{"formula": "amorphous mixed oxide of indium, gallium and zinc in the atomic proportions 2:2:1", "case": "O atom (bonded to 2 In, 1 Ga and 1 Zn at 1.90 to 2.25 Å), undefected host, quenched structure no. 1", "xc": "LAK on r²SCAN geometries", "remark": "such values missed their lab check; a learned potential made the glass", "¹⁷O C_Q [MHz]": -2.41}
{"formula": "amorphous mixed oxide of indium, gallium and zinc in the atomic proportions 3:1:2", "case": "O atom (bonded to 3 In; 3.13 Å from the defect) at an O vacancy holding two H (charge 0; as two H on metals; the missing O was bonded to 2 In, 1 Ga and 1 Zn; nearest metals In at 2.1 Å, In at 2.1 Å, Ga at 2.3 Å, Zn at 2.8 Å and Ga at 3.3 Å)", "xc": "r²SCAN", "remark": "such values missed their lab check; a learned potential made the glass; includes a lasting rearrangement of the glass", "¹⁷O C_Q [MHz]": 3.98, "electric field gradient asymmetry parameter": 0.56}
{"formula": "amorphous In-Ga-Zn oxide (In:Ga:Zn = 1:4:1)", "case": "O atom (bonded to 1 In and 2 Ga; 3.13 Å from the defect) at an O vacancy holding one H (charge +1; as H on metal; the missing O was bonded to 1 In and 2 Ga; nearest metals Zn at 2.0 Å, In at 2.3 Å, Ga at 2.7 Å, Ga at 3.1 Å and Ga at 3.4 Å)", "xc": "LAK on r²SCAN geometries", "remark": "such values missed their lab check; a learned potential made the glass; includes a lasting rearrangement of the glass", "¹⁷O C_Q [MHz]": 3.51}
{"formula": "low-density amorphous InGaZnO4 (5.53 g/cm³)", "case": "O atom (bonded to 3 Ga; 2.87 Å from the defect) at interstitial H (charge -1; as a hydroxyl; nearest metals Zn at 2.4 Å, Zn at 2.4 Å, Ga at 2.5 Å, In at 2.9 Å and Ga at 2.9 Å)", "xc": "LAK on r²SCAN geometries", "remark": "such values missed their lab check; a learned potential made the glass; metals trap two of the electrons, and in HSE06 such forms are almost never as stable as charge +1; includes a lasting rearrangement of the glass", "¹⁷O C_Q [MHz]": 5.34}
{"formula": "amorphous mixed oxide of indium, gallium and zinc in the atomic proportions 10:1:1", "case": "O atom (bonded to 4 In; 2.97 Å from the defect) at interstitial H (charge +1; as a hydroxyl; nearest metals In at 2.7 Å, In at 2.7 Å, In at 2.8 Å, In at 2.8 Å and In at 2.9 Å)", "xc": "HSE06 on r²SCAN geometries", "remark": "such values missed their lab check; a learned potential made the glass", "¹⁷O C_Q [MHz]": 1.44}
{"formula": "amorphous mixed oxide of indium, gallium and zinc in the atomic proportions 4:1:1", "case": "O atom (bonded to 2 In and 1 Ga; to 3 In and 1 Ga without the defect; 2.61 Å from the defect) at interstitial H (charge -1; as H on metal; nearest metals Zn at 1.7 Å, In at 2.1 Å, Ga at 2.2 Å, In at 3.2 Å and In at 3.7 Å)", "xc": "LAK on r²SCAN geometries", "remark": "such values missed their lab check; a learned potential made the glass; usually not the lowest form at this charge; includes a lasting rearrangement of the glass; the sign means little, as η is near 1", "¹⁷O C_Q [MHz]": -4.34}
{"formula": "amorphous mixed oxide of indium, gallium and zinc in the atomic proportions 4:2:3", "case": "O atom (bonded to 2 In and 2 Zn at 1.97 to 2.17 Å), undefected host, quenched structure no. 2", "xc": "HSE06 on r²SCAN geometries", "remark": "such values missed their lab check; a learned potential made the glass; the sign means little, as η is near 1", "¹⁷O C_Q [MHz]": 2.22}
{"formula": "amorphous mixed oxide of indium, gallium and zinc in the atomic proportions 2:1:1", "case": "O atom (bonded to 2 In and 1 Zn; to 3 In without the defect; 2.83 Å from the defect) at an O vacancy holding two H (charge 0; as two H on metals; the missing O was bonded to 4 In; nearest metals In at 1.9 Å, In at 2.4 Å, In at 2.6 Å, In at 3.5 Å and In at 3.6 Å)", "xc": "r²SCAN", "remark": "such values missed their lab check; a learned potential made the glass; includes a lasting rearrangement of the glass", "¹⁷O C_Q [MHz]": 4.15, "electric field gradient asymmetry parameter": 0.80}
{"formula": "amorphous In-Ga mixed oxide with a molar In-to-Ga ratio of 1:1", "case": "O atom (bonded to 2 In and 2 Ga; to 1 In and 2 Ga without the defect; 2.94 Å from the defect) at an O vacancy holding one H (charge +1; as H on metal; the missing O was bonded to 3 In; nearest metals In at 2.0 Å, In at 2.2 Å, In at 2.5 Å, Ga at 3.4 Å and In at 3.4 Å)", "xc": "LAK on r²SCAN geometries", "remark": "such values missed their lab check; a learned potential made the glass", "¹⁷O C_Q [MHz]": -2.51}
{"formula": "amorphous In-Zn mixed oxide with a molar In-to-Zn ratio of 5:1", "case": "O atom (bonded to 3 In and 1 Zn; 2.78 Å from the defect) at an O vacancy holding one H (charge +1; as H on metal; the missing O was bonded to 4 In and 1 Zn; nearest metals Zn at 1.9 Å, In at 2.4 Å, In at 2.6 Å, In at 2.8 Å and In at 2.8 Å)", "xc": "r²SCAN", "remark": "such values missed their lab check; a learned potential made the glass", "¹⁷O C_Q [MHz]": 1.33, "electric field gradient asymmetry parameter": 0.09}
{"formula": "amorphous In-Ga mixed oxide with a molar In-to-Ga ratio of 3:1", "case": "O atom (bonded to 4 In; to 3 In without the defect; 2.84 Å from the defect) at interstitial H (charge -1; as H on metal; nearest metals In at 1.8 Å, In at 2.0 Å, Ga at 2.4 Å, In at 2.9 Å and In at 3.5 Å)", "xc": "HSE06 on r²SCAN geometries", "remark": "such values missed their lab check; a learned potential made the glass; usually not the lowest form at this charge; includes a lasting rearrangement of the glass; the sign means little, as η is near 1", "¹⁷O C_Q [MHz]": -1.53}
{"formula": "amorphous In-Ga-Zn oxide (In:Ga:Zn = 2:1:2)", "case": "O atom (bonded to 2 In and 2 Zn; 2.77 Å from the defect) at interstitial H (charge -1; as a hydroxyl; nearest metals Zn at 2.4 Å, Zn at 2.4 Å, Zn at 2.6 Å, In at 2.9 Å and In at 3.0 Å)", "xc": "r²SCAN", "remark": "such values missed their lab check; a learned potential made the glass; it may ionize in a larger cell; metals trap two of the electrons, and in HSE06 such forms are almost never as stable as charge +1; includes a lasting rearrangement of the glass", "¹⁷O C_Q [MHz]": 2.39, "electric field gradient asymmetry parameter": 0.76}
{"formula": "amorphous mixed oxide of indium, gallium and zinc in the atomic proportions 3:1:1", "case": "O atom (bonded to 2 In and 1 Ga at 1.88 to 2.22 Å), undefected host, quenched structure no. 4", "xc": "r²SCAN with semicore states", "remark": "such values missed their lab check; a learned potential made the glass", "¹⁷O C_Q [MHz]": 3.08}
{"formula": "amorphous In-Zn mixed oxide with a molar In-to-Zn ratio of 1:5", "case": "O atom (bonded to 1 In and 3 Zn; 3.12 Å from the defect) at an O vacancy holding one H (charge +1; as H on metal; the missing O was bonded to 4 Zn; nearest metals Zn at 1.8 Å, Zn at 1.8 Å, Zn at 2.4 Å, Zn at 2.9 Å and Zn at 3.1 Å)", "xc": "LAK on r²SCAN geometries", "remark": "such values missed their lab check; a learned potential made the glass", "¹⁷O C_Q [MHz]": 1.21}
{"formula": "amorphous In-Ga mixed oxide with a molar In-to-Ga ratio of 1:5", "case": "O atom (bonded to 3 Ga; 3.12 Å from the defect) at an O vacancy (charge 0; the missing O was bonded to 3 Ga; nearest metals Ga at 1.5 Å, Ga at 1.6 Å, Ga at 2.2 Å, Ga at 3.5 Å and Ga at 3.9 Å)", "xc": "LAK on r²SCAN geometries", "remark": "such values missed their lab check; a learned potential made the glass", "¹⁷O C_Q [MHz]": 4.17}
{"formula": "amorphous Ga-Zn mixed oxide with a molar Ga-to-Zn ratio of 1:1", "case": "O atom (bonded to 2 Ga and 1 Zn; 3.57 Å from the defect) at an O vacancy (charge 0; the missing O was bonded to 1 Ga and 3 Zn; nearest metals Ga at 1.6 Å, Zn at 1.8 Å, Zn at 2.5 Å, Zn at 2.7 Å and Ga at 3.6 Å)", "xc": "LAK on r²SCAN geometries", "remark": "such values missed their lab check; a learned potential made the glass", "¹⁷O C_Q [MHz]": 4.72}
{"formula": "amorphous mixed oxide of indium, gallium and zinc in the atomic proportions 5:1:3", "case": "O atom (bonded to 1 In, 2 Ga and 1 Zn; 2.84 Å from the defect) at an O vacancy holding one H (charge -1; as H on metal; the missing O was bonded to 1 Ga and 2 Zn; nearest metals Zn at 2.0 Å, Zn at 2.0 Å, Ga at 2.1 Å, In at 2.6 Å and Ga at 3.3 Å)", "xc": "LAK on r²SCAN geometries", "remark": "such values missed their lab check; a learned potential made the glass; metals trap two of the electrons, and in HSE06 such forms are almost never as stable as charge +1", "¹⁷O C_Q [MHz]": 3.14}
{"formula": "amorphous mixed oxide of indium, gallium and zinc in the atomic proportions 1:1:2", "case": "O atom (bonded to 1 In and 3 Zn; 3.86 Å from the defect) at interstitial H (charge +1; as a hydroxyl; nearest metals Ga at 2.4 Å, Zn at 2.5 Å, Zn at 2.6 Å, Zn at 2.8 Å and Ga at 2.9 Å)", "xc": "HSE06 on r²SCAN geometries", "remark": "such values missed their lab check; a learned potential made the glass", "¹⁷O C_Q [MHz]": -0.85}
{"formula": "In2O3 with an amorphous structure", "case": "O atom (bonded to 4 In at 2.12 to 2.57 Å), undefected host, quenched structure no. 4", "xc": "HSE06 on r²SCAN geometries", "remark": "such values missed their lab check; a learned potential made the glass", "¹⁷O C_Q [MHz]": 2.33}
{"formula": "amorphous In-Ga-Zn oxide (In:Ga:Zn = 5:1:6)", "case": "O atom (bonded to 1 In, 1 Ga and 2 Zn; 3.08 Å from the defect) at an O vacancy holding one H (charge -1; as H on metal; the missing O was bonded to 1 In and 3 Zn; nearest metals Zn at 1.6 Å, Zn at 1.8 Å, In at 2.0 Å, Zn at 2.2 Å and Zn at 3.1 Å)", "xc": "r²SCAN", "remark": "such values missed their lab check; a learned potential made the glass; it may ionize in a larger cell; metals trap two of the electrons, and in HSE06 such forms are almost never as stable as charge +1", "¹⁷O C_Q [MHz]": -3.80, "electric field gradient asymmetry parameter": 0.05}